Simulation summary

m-hafnium dioxide, interstitial Ti, net spin 1 μB at charge +1 and 0 μB at charge 0 by DD-r²SCAN (remark: the spin is unsure; such values missed their lab check) => Franck–Condon relaxation energy in charge state +1 after a vertical transition from charge state 0 0.93 eV, electron–phonon coupling strength (Huang–Rhys factor) in charge state +1, from the geometry of charge state 0 29, 1D effective phonon energy ħΩ, charge +1, +1/0 CCD 25 meV, Franck–Condon relaxation energy in charge state 0 after a vertical transition from charge state +1 0.79 eV, electron–phonon coupling strength (Huang–Rhys factor) in charge state 0, from the geometry of charge state +1 23, 1D effective phonon energy ħΩ, charge 0, +1/0 CCD 25 meV
low quartz (silicon dioxide), interstitial Si, net spin 0 μB at charge +2 and 1 μB at charge +1, in a metastable form at charge +1 by HISS (remark: such values missed their lab check) => Franck–Condon relaxation energy in charge state +2 after a vertical transition from charge state +1 1.41 eV, Franck–Condon relaxation energy in charge state +1 after a vertical transition from charge state +2 2.07 eV